Calculated properties

Ge, Ga on a lattice site paired with S on a lattice site, using measured cell parameters, net charge +1 | r2SCAN (remark: such values missed their lab check; one k-point can split like atoms by about 0.3 eV) | germanium 2p initial-state chemical shift in binding energy, referenced to the perfect lattice and averaged over the 3 atoms in the lower-valued of 2 distinct sets lying 3.1 Å from the centre of the defect: -0.12 eV | germanium 2p initial-state chemical shift in binding energy, referenced to the perfect lattice and averaged over the 3 atoms in the higher-valued of 2 distinct sets lying 3.1 Å from the centre of the defect: 1.01 eV | ΔE$_{B}$(Ge 2p) relative to the perfect crystal (initial state, mean of 4 atoms 4.2 Å from the defect centre): 0.29 eV | ΔE$_{B}$(Ge 2p) relative to the perfect crystal (initial state, mean of 3 atoms 5.0 Å from the defect centre): 0.09 eV | ΔE$_{B}$(Ge 2p) relative to the perfect crystal (initial state, mean of 3 atoms 5.1 Å from the defect centre): 0.30 eV
the reaction SiH3N(CH3)2* → SiH2N(CH3)2* + H* on Ni-terminated δ-Ni2Si(100) (axes b < a < c) precovered with 2.9 CH2CHCH2 per nm², 1.05 nm² cell | rev-vdW-DF2 (remark: the layer rearranges into a higher form than its reference, and a lower one may exist) | Si-H separation at the saddle point for the dissociating bond: 2.18 Å | modulus of the imaginary harmonic frequency of the transition structure on a rigid slab: 129 cm-1 | net atomic Bader charges summed over the adsorbate in the transition state: -0.09 e | ΔE$_{ZPE}$‡ for the forward reaction: -0.05 eV
cubic ScAl$_{3}$ [Pm-3m], yttrium impurity atoms dissolved, Δμ$_{i}$ ≤ 0 and vacancy E$_{f}$ ≥ 0 as the only bounds on the rich limits, no limits from other compounds | r2SCAN (remark: this method missed its lab check; this route is in doubt) | activation energy for Al-vacancy-mediated diffusion at equilibrium under Al-rich conditions, referenced to the most stable site: 6.04 eV | equilibrium activation energy for diffusion by the Al vacancy mechanism, relative to its most stable site (Sc-rich limit): 2.76 eV
(01-12)-oriented InF$_{3}$ surface, ligand transfer F* + AlCl2(CH3) → Cl* + AlFCl(CH3), which hands Cl to a top In atom (originally bonded to 6 F), surface area of 1.17 nm² per cell | ωB97M-V//r2SCAN+rVV10 (remark: not checked against measurements) | pre-reaction adsorption energy, negative for a bound state: -2.34 eV
antipolar Pbca-HfO$_{2}$ with 6.25% of the host cations replaced by holmium and 1.56% of the oxygen sites left vacant to compensate, cell and ions relaxed to zero stress, single Hf$_{30}$Ho$_{2}$O$_{63}$ SQS cell | LDA (remark: not checked against measurements) | smallest of the three pseudocubic lattice parameters: 4.979 Å | pseudocubic lattice parameter b$_{pc}$, with a$_{pc}$ ≤ b$_{pc}$ ≤ c$_{pc}$: 5.021 Å | longest pseudocubic lattice constant: 5.190 Å
ordered Hf$_{0.5}$Zr$_{0.5}$O$_{2}$ [Pc], La substitutional on Hf paired with a vacancy on the O sublattice, polar orthorhombic phase, Hf and Zr in alternate (001) planes, charge 0, spin 1/2, on the O site with 2 Hf and 1 Zr at a mean 2.11 Å, about C1 symmetry, nucleus: La with 7 O at 2.30 to 2.82 Å, part of the defect, 3.7 Å from the atom with the most spin | r2SCAN on HSE06 geometries (remark: the isotropic part lacks core polarization) | ¹³⁹La Fermi contact hyperfine coupling: 382 MHz | lanthanum-139 axial hyperfine parameter b (with A∥ = a + 2b): 41.9 MHz
GaN(10-10) from a bare start, with 6.1 N per nm² substituted, each by 3 F, surface area of 0.99 nm² per cell | r2SCAN+rVV10 (remark: a rebuilt layer, which a real surface needn't reach) | ΔV$_{vac}$ relative to the unmodified surface, referenced to the bulk-like potential in the slab interior: 2.72 eV
Mo [Im-3m], kink in the step along [-111] on the (211) surface, unreconstructed, from the vicinal (15 5 8) surface with kinks 8.1 Å apart and terraces 10.6 Å wide, mean over the Mo atoms with 10 neighbours within 3.25 Å | PBEsol | atomic shift from the bulk-truncated position perpendicular to the vicinal plane (positive toward the vacuum): -0.09 Å | mean bond-length relaxation (d − d$_{bulk}$)/d$_{bulk}$: -1.8 % | occupied d-band center relative to the Fermi level: -2.40 eV
tetragonal ZrSiO$_{4}$ [I4$_{1}$/amd], Al substitutional on Si, charge 0, spin 1/2, about Cs symmetry, nucleus: Si with 4 O at 1.62 to 1.63 Å, 3.3 Å from the atom with the most spin | DD-PBE0 on HSE06 geometries (remark: a lower, rearranged state exists) | atomic spin population (Voronoi partitioning): -0.001 electrons
Mn substituting for Si at the tetragonal WSi$_{2}$(110)/Ti-terminated TiN(111) coincidence interface, areal solute density 1/0.71 nm⁻², commensurate 4:9 surface cells, θ = 0.2°, ε(TiN) = 1.2%, 0.4% | r2SCAN (remark: not checked against measurements; an idealized interface, with no sites tried inside the TiN) | lowest segregation energy, referenced to a substitutional site in bulk WSi$_{2}$ (negative values favour segregation): -0.34 eV
C substituting for Si at the coincidence interface of tetragonal MoSi2(110) with two sheets of graphene, one solute atom per 0.71 nm², matched at 4:13 surface cells, rotated by 13.9°, graphene strained by 2.1% and 1.8% | r2SCAN+rVV10 (remark: not checked against measurements; an idealized interface, with no sites tried inside the graphene) | lowest segregation energy, referenced to a substitutional site in bulk MoSi$_{2}$ (negative values favour segregation): -1.54 eV
a single Ir adatom on monolayer MoS2 | r2SCAN+rVV10 (remark: this method missed its lab check on barriers) | activation energy for adatom hopping along the easiest direction: 1.087 eV
H/Si$_{0.5}$Ge$_{0.5}$(100)-(2×1) at a coverage of one H on each dimer atom, etch step (*Si)GeF3 + HF(g) + H2O(g) → *SiH + GeF4(g) + H2O(g) (HF breaking the last Ge-Si back bond, with H2O as the proton's relay; once the site has reacted with 2 HF), at the Ge atom initially coordinated to three F at 1.73, 1.75 and 1.75 Å and one Si at 2.39 Å, breaking the 2.39 Å bond, 1.22 nm² supercell | RPBE//r2SCAN+rVV10 (remark: r2SCAN+rVV10 missed its lab check on barriers; a lower path may exist; one random arrangement of the alloy) | E$_{a}$ (from the adsorbed state): 2.69 eV | transition-state energy relative to the separated reactants: 2.33 eV
tetragonal (P42/nmc) Hf0.5Zr0.5O2 with Y on 6.25% of the cation sites and P on 6.25% of the cation sites, stress-free, one quasi-random Hf14Zr14Y2P2O64 cell | r2SCAN (remark: the same calculation in r2SCAN+rVV10 missed its lab check; the tetragonal cell is distorted, and is tetragonal only on average) | energy above the polar orthorhombic phase (Pca2_1): -97.5 meV per formula unit
reaction ZrCp2Cl2(g) + 6 SiH3Cl(g) → ZrSi2(s) + 2 CpH(g) + 4 SiCl2(g) + 8 H2(g) | r2SCAN+rVV10//rev-vdW-DF2 (remark: this method missed its lab check, putting depositions too far uphill) | E$_{elec}$(products) − E$_{elec}$(reactants): 8.57 eV | reaction Gibbs energy at 200 °C with all gaseous species at partial pressures of 1 bar: 3.86 eV | reaction Gibbs energy at 300 °C with all gaseous species at partial pressures of 1 bar: 2.97 eV | reaction Gibbs energy at 400 °C with all gaseous species at partial pressures of 1 bar: 2.08 eV
cubic CoSi$_{2}$ [Fm-3m], Be substitutional on Si | r2SCAN | net Bader charge of beryllium: 1.55 e | magnetic moment on the Be atom: 0 μ_B | defect relaxation volume: -1.8 Å^3 | shortest Be-Co interatomic distance: 2.31 Å | shortest Be-Si interatomic distance: 2.62 Å
diamond cubic Si [Fd-3m], Sn on Si's site next to Te on Si's site, charge +1, spin 1/2, about C3v symmetry, nucleus: Si with 4 Si at 2.35 to 2.36 Å, 3.62 Å from the atom with the most spin, mean of 6 alike | r2SCAN on HSE06 geometries (remark: probably depends on the cell's size) | atomic spin population (Voronoi partitioning): 0.010 electrons
2H-MoTe$_{2}$ [P6$_{3}$/mmc], Cu substitutional on Mo | r2SCAN+rVV10 with HSE06 band edges (remark: a further charge may be stable; this method missed its lab check) | highest stable charge state: 1 e | q$_{min}$ (lowest stable charge state): -2 e
β-Ga$_{2}$O$_{3}$ [C2/m], Be substitutional on Ga paired with interstitial Li, charge 0, at a 4-fold site of Ga, Cs symmetry, local vibrational mode: the highest of 2 | r2SCAN | fractional contribution of the defect's beryllium atom to the kinetic energy of the mode: 0.71 | proportion of the vibrational mode's kinetic energy carried by an O neighbour 1.55 Å away from the Be of the defect (greater share of 2 such neighbours): 0.13 | mode kinetic energy fraction on O at 1.55 Å from the defect Be atom (lower value of 2 such neighbors): 0.13
a-Ga-Zn-O (cation ratio Ga:Zn = 1:5), mean spectrum of 8 random O atoms, defect-free quenched configuration #4, spectral broadening 1 eV, measured ZnO peak used as the energy calibration standard | r2SCAN with half a core hole (remark: not checked against measurements; a learned potential made the glass) | maximum cross section σ$_{max}$ of the sole O K-edge absorption peak: 1.21 Mb
α-cristobalite SiO$_{2}$(101) with a single-silanol density of 4.9 nm⁻², band of the antisymmetric deformation of CH3 bonded to C (mixed with the scissor of CH2 bonded to C and N; 4 modes per cell) at the reacting site after the step O-SiMe3* + SiH2(NEt2)2 → O-SiH2(NEt2)* + SiMe3(NEt2) (earlier: SiMe3(NMe2) binds at O-H and loses NMe2 as HNMe2), in-plane cell area of 1.6 nm² | rev-vdW-DF2 (remark: such values missed their lab check in r2SCAN+rVV10; the product may have lower forms) | ω$_{harm}$ (intensity-weighted mean): 1446 cm-1
hexagonal NbSi$_{2}$ [P6$_{2}$22], interstitial O, P_O$_{2}$ = 1 bar, solid solution only, compounds not considered | r2SCAN (remark: not checked against measurements; beyond the dilute limit, so only a formal value) | base-10 logarithm of the solid solubility of oxygen at 100 °C in atoms per matrix atom: 0.3
gaseous AsH2(NCO), name: (isocyanato)arsine | binary-encounter-Bethe (BEB) theory on G0W0 levels//ωB97X-D3(BJ) (remark: not checked against measurements) | total EI cross section (100 eV): 8.92 Å² | total EI cross section (200 eV): 7.18 Å² | total EI cross section (500 eV): 4.26 Å² | total EI cross section (1000 eV): 2.59 Å²
isolated Hf adatom on a 1T-SnS$_{2}$ monolayer | r2SCAN+rVV10 (remark: may depend on the cell and k-mesh) | adatom–S bond length (shortest) at the most stable site: 2.37 Å | height above the topmost atom of the clean surface at the most stable adsorption site: 0.60 Å | Bader charge at the most stable site: 1.87 e | adatom spin moment magnitude (Hirshfeld) at the preferred adsorption site: 0.05 μ_B